First-principles data

- Cl diffusion along the Σ7 (321)[-111] symmetric tilt grain boundary in bcc Mo: DFT (PBEsol) (remark: the same calculation in r2SCAN missed its lab check) migration energy of the Cl–vacancy pair on Mo sites along [-111] 2.20 eV, migration energy of the Cl–vacancy pair on Mo sites along [1-45] 2.46 eV, migration energy of the Cl interstitial or interstitialcy along [-111] 0.63 eV, migration energy of the Cl interstitial or interstitialcy along [1-45] 3.12 eV